First-principles data

Calculations on palmierite-type Ba3Nb2O8 (R-3m) (+5.4% shear strain between [0001] and [1-100]) with PET-OMAD-S (machine-learned potential) yield an elastic strain energy of 3.058 meV per atom and a τ_shear of 1.099 GPa. With PET-MAD-S 1.6 (machine-learned potential), we obtain for orthorhombic ordered W0.75Mo0.25O3 (Amm2, No. 38) (ε = +2.4% along [010], all other strain components zero) an elastic strain energy of 7.285 meV per atom and a uniaxial stress σ (positive in tension) of 6.890 GPa. Calculations on tetragonal Mn6In2CN (P4/mmm, No. 123) (biaxial ε∥ = -0.5%, (001) plane) with PET-OMat-S (machine-learned potential) yield an elastic strain energy of 0.242 meV per atom and a mean biaxial stress (tension positive) of -0.675 GPa. With MACE-MPA-0 (machine-learned potential), we obtain for tetragonal ordered W0.5Mo0.5O3 (P4mm, No. 99) (biaxial ε∥ = +2%, (001) plane) an elastic strain energy of 13.85 meV per atom and a mean biaxial stress (tension positive) of 7.609 GPa.